DFT results

According to HSE06 on r2SCAN geometries, an H atom (neighbours Zn at 1.69 Å (which has 3 O), Zn at 1.69 Å (3 O); nearest O at 2.74 and 2.88 Å) at an O vacancy holding one H (charge -1; as H on metal; the missing O was bonded to 1 Ga and 3 Zn; nearest metals Zn at 2.0 Å, Ga at 2.2 Å, Zn at 2.5 Å, Zn at 2.5 Å and Zn at 2.7 Å) in underdense amorphous InGaZnO₄ of density 5.53 g/cm³ (remark: such values missed their lab check, which had only other elements; a learned potential made the glass; it may ionize in a larger cell; metals trap two of the electrons, and in HSE06 such forms are almost never as stable as charge +1) has a C_Q (e²qQ/h) of ²H of 0.069 MHz and an electric field gradient asymmetry parameter of 0.31.

At the r2SCAN+rVV10 level, the reaction SiH4 → SiH3* + H* (opening one of the surface's Si-Si bonds) on Si(110) covered by a monolayer of hydrogen (one atom bound to each uppermost Si) (surface cell area 1.25 nm²) shows a length of the new Si-Si bond in the product of 2.35 Å and a product-state length of the newly formed H–Si bond of 1.49 Å.

According to transition-state theory on ωB97M(2)//PBE0-D3(BJ), the gas-phase reaction SiMe3(NHSiMe3) + H2O → SiMe3(OH) + SiMe3(NH2) (remark: not checked against measurements; the barrier from the reactants' complex may be much higher) has a lg(k′/s⁻¹) at 200 °C and 100 Pa coreactant partial pressure, pseudo-first-order of -11.2, a lg(k′/s⁻¹) at 300 °C and 100 Pa coreactant partial pressure, pseudo-first-order of -9.0 and a lg(k′/s⁻¹) at 400 °C and 100 Pa coreactant partial pressure, pseudo-first-order of -7.4.

At the DD-PBE0 + transition-state theory with r2SCAN prefactors level, V_O in amorphous In-Ga-Zn-O (In:Ga:Zn = 3:1:1 at. ratio) (168-atom model no. 4) (remark: a learned potential made the glass; not checked against measurements; the highest saddle's energy is only estimated) shows a log10 of the defect diffusivity in cm²/s, charge +2, 100 °C of -17.8, a log10 of the defect diffusivity in cm²/s, charge +2, 200 °C of -14.4, a log10 of the defect diffusivity in cm²/s, charge +2, 300 °C of -12.2 and a log10 of the defect diffusivity in cm²/s, charge +2, 400 °C of -10.6.

According to RPBE, a vacancy neighboring a substitutional Re impurity in fcc Ir [Fm-3m, no. 225] (at the lowest point of the migration energy curve) (remark: a rival form or path lies close; the same calculation in PBEsol missed its lab check) has a minimum principal component of the elastic dipole tensor (positive = expansive) of -11.0 eV, an intermediate principal elastic dipole component (sign convention: positive = expansive) of -11.0 eV and a largest eigenvalue of the defect force-dipole tensor (positive when the defect expands the lattice) of -10.9 eV.

According to BEEF-vdW on rescaled rev-vdW-DF2 geometries, substitutional P on one Al site 5.8 Å below the Al-terminated RuAl(100) surface (remark: the same calculation in rev-vdW-DF2 missed its lab check on pure metals) has a P-on-Al defect formation energy E_f (chemical potentials: gas-phase PH₃ − 3/2 H₂ for P, elemental solid for Al) of -0.19 eV.

At the r2SCAN+rVV10 level, isolated Li atom on defective free-standing ML 1H-WSe₂ (one V_Se, upper Se sublayer) (deposited from above, final relaxed position) shows an electrons lost by Li according to Bader charge analysis of 0.91 e, a Hirshfeld-partitioned spin magnetization on Li of 0.03 Bohr magnetons, a total magnetic moment of 1 Bohr magnetons and a shortest lithium–tungsten distance of 2.90 Å.

At the a collision-limit estimate on ωB97M-V//PBE0-D3(BJ) level, the gas-phase reaction AlMe2Br → AlMe2 + Br (remark: not checked against measurements) shows an upper bound on log10(k∞/s⁻¹) at 200 °C of -32.6, an upper bound on log10(k∞/s⁻¹) at 300 °C of -24.1 and an upper bound on log10(k∞/s⁻¹) at 400 °C of -18.1.

At the ωB97M-V//ωB97X-D3(BJ) level, the gas-phase ion-pair formation e⁻ + NEt → C2H5⁻ + N⁺ + e⁻ (parent molecule: ethylnitrene) (remark: not checked against measurements) shows a minimum energy thermochemically required for the reaction at 0 K of 17.96 eV.

According to DFT-r2SCAN, an O atom (bonded to 1 In, 1 Ga and 1 Zn at 1.85 to 2.11 Å) in amorphous phase of In-Ga-Zn-O with 1:3:2 cation stoichiometry (quenched sample no. 2, free of defects) (remark: such values missed their lab check; a learned potential made the glass) has a ¹⁷O quadrupolar coupling constant C_Q of 4.90 MHz and an electric field gradient asymmetry parameter of 0.62.

According to scalar-relativistic PBE0, an isolated pair of neutral Sc and Mo atoms (lowest electronic state found, classical scattering by the repulsive part of the potential, by centre-of-mass energy) (remark: not checked against measurements) has a MTCS at 100 eV of 3.79 Å², a MTCS at 300 eV of 2.40 Å², a MTCS at 1000 eV of 1.31 Å² and a MTCS at 3000 eV of 0.652 Å².

According to a mean-field microkinetic model on r2SCAN+rVV10//rev-vdW-DF2 (worse than guessing on published processes), thermal ALD of Mo on Mo(110) from MoOCl3, then chd (doses: 10 Pa for 2 s then 100 Pa for 10 s, with 5 s purges, chd: 1,3-cyclohexadiene) (remark: this model missed its lab check; saturation is unsure, as dense layers rebuild the surface; no growth of Mo; that may be false, as this functional puts deposition too far uphill; not yet steady) has a net areal density of Mo atoms added per cycle at 100 °C of 0.00 atoms/nm².

At the PBE0-D3(BJ)/SMD//B3LYP-D4 level, the oxidative attack of H₂O₂ on the Si–Sn bond of the SiH₂(OH)–SnH₃ cluster model of SiGeSn in water (1 M etchant, +3 explicit H2O, multi-step oxidation) (remark: this method missed its lab check; a lower path may exist) shows an effective activation Gibbs energy at 25 °C (maximum rise above the lowest preceding minimum, reactants included) of 73.6 kJ mol⁻¹ and a log10(k_Eyring/s⁻¹) per bond at 25 °C with 1 mol/L etchant of -0.1.

According to DFT-HSE06, H in an interstitial position neighboring Zn at the In position in bixbyite In₂O₃ [Ia-3, no. 206] (charge +1, spin 1/2, on the In site with 6 O at a mean 2.19 Å, about C1 symmetry, nucleus: O with 3 In at 2.16 to 2.27 Å, with the most spin) has a p-projected spin magnetization within the atom's PAW sphere of 0.660 electrons.

According to DFT-HSE06, C on O's site next to N on O's site in alpha-Al2O3 [R-3c] (charge +2, spin 1/2, about C1 symmetry, nucleus: Al with 5 O at 1.86 to 2.00 Å and 1 N at 1.96 Å, 2.86 Å from the atom with the most spin) (remark: the isotropic part lacks core polarization) has a ²⁷Al principal hyperfine constant Aii (smallest in magnitude) of 26.7 MHz, an intermediate-magnitude principal value of the ²⁷Al hyperfine tensor of 27.0 MHz and a ²⁷Al principal hyperfine constant Aii (largest in magnitude) of 33.9 MHz.

At the DFT-PBEsol level, an epitaxial Mo film lattice-matched in plane to single-layer WSe₂ (remark: the same calculation in r2SCAN+rVV10 missed its lab check on wetting) shows a differential formation energy per atom of monolayer 1, unstrained bulk metal reference (wetting if negative) of 3.56 eV, a film growth energy per atom for monolayer 2, referenced to the relaxed bulk metal of -0.67 eV, a film growth energy per atom for monolayer 3, referenced to the relaxed bulk metal of 1.27 eV, a change in surface energy on adding the first monolayer, relative to the bulk metal of 6.15 J m⁻² and a −E_ads per atom for the first monolayer, relative to free atoms (positive = bound) of 3.56 eV.

According to r2SCAN + transition-state theory, interstitial H in amorphous In-Ga oxide (In:Ga = 2:1) (180-atom sample no. 2) (remark: a learned potential made the glass; not checked against measurements) has a DH/DD at 100 °C of 2.7, a DH/DD at 200 °C of 2.1, a DH/DD at 300 °C of 1.8 and a DH/DD at 400 °C of 1.7.

According to B2GP-PLYP-D3(BJ)//ωB97X-D3(BJ), the gas-phase dissociative ionization e⁻ + MoMeF4 → MoF4⁺ + CH3 + 2 e⁻ (remark: not checked against measurements) has a minimum energy thermochemically required for the reaction at 0 K of 11.31 eV.

According to DFT-PBEsol, wurtzite AlN alloyed with Zn and Ta at 8.33% and 4.17% of the cation sites, respectively (no applied stress, one SQS realization with cell contents Al₄₂Zn₄Ta₂N₄₈, uniformly poled (one domain)) (remark: not checked against measurements) has an e33 of 1.66 C/m2, an e31 of -0.61 C/m2, an e15 of -0.33 C/m2 and an effective thin-film piezoelectric coefficient e31,f of -1.19 C/m2.

At the DFT-r2SCAN level, off-center N on the Ni site in NiSi₂ (nickel silicide) [Fm-3m, no. 225] (remark: not checked against measurements; the real crystal may never be dilute in its defects) shows a relative formation energy of N (most stable site = 0) under extreme Ni-rich conditions, at which a native defect forms at no energy cost of 0.31 eV, a relative formation energy of N (most stable site = 0) under extreme Si-rich conditions, at which a native defect forms at no energy cost of 0.00 eV and a ΔEf relative to the most stable N site (midpoint chemical potentials) of 0.00 eV.

According to DFT-r2SCAN, a free-standing (101) slab, 1.78 nm thick, of MoSi₂ (molybdenum silicide) [I4/mmm, no. 139] (18-atomic-layer slab, Si-terminated on both sides, unrelaxed spacing of 0.99 Å to the subsurface Mo layer) (remark: this method missed its lab check on elements' work functions) has a work function of 5.07 eV.

At the DFT-r2SCAN level, an In atom (bonded to 5 O; to 6 O without the defect; 2.60 Å from the defect) at an O vacancy (charge +2; the missing O was bonded to 3 In and 1 Zn; nearest metals In at 2.1 Å, Zn at 2.5 Å, In at 2.6 Å, In at 2.6 Å and In at 3.5 Å) in amorphous InZnO_x (In/Zn = 1/1) (remark: such values missed their lab check, which had only other elements; a learned potential made the glass; includes a lasting rearrangement of the glass) shows a QCC C_Q for In-115 of -207 MHz and an electric field gradient asymmetry parameter of 0.81.

At the optB88-vdW//rev-vdW-DF2 level, the reaction NH3* → NH2* + H* on Ru(0001) precovered with 1.3 dmpd per nm² (1.59 nm² cell, dmpd: 2,4-dimethylpentadienyl) (remark: the same calculation in rev-vdW-DF2 missed its lab check on clean surfaces' barriers; any barrier to entering the layer is left out) shows an apparent activation energy relative to the gas-phase reactant of 0.29 eV.

At the r2SCAN+rVV10 level, the reaction N-H* + Ru(PhEt)(Et-chd) → N-Ru(Et-chd)(PhEt·H)* (Ru(PhEt)(Et-chd) = (1-ethyl-1,4-cyclohexadiene)(ethylbenzene)ruthenium) at a full inhibitor layer of acetic acid (bound by AcOH + NH2* → C2H3O2* + NH3; 4.3 per nm²) on a-Si₃N₄ surface bearing 4.3 NH₂ groups and 4.3 NH groups per nm² (surface cell area 1.16 nm²) (remark: not checked against measurements; its edge-sharing tetrahedra may be unusually reactive; one patch of a glass that a learned potential made; the slab has a lower form) shows a transition-state level, with the zero of energy at the separated reactants of 2.31 eV, a ΔETS, inhibited minus uninhibited surface, each at its best site of 1.34 eV and a ΔE_rxn (separated reactants → adsorbed products) of 1.90 eV.